First-principles data

Calculations on SiBi4Se7 (space group P-3m1) (-3% biaxial strain in the (0001) plane) with vdW-DF-C09 yield a calculated E<sub>g</sub> of 0.60 eV.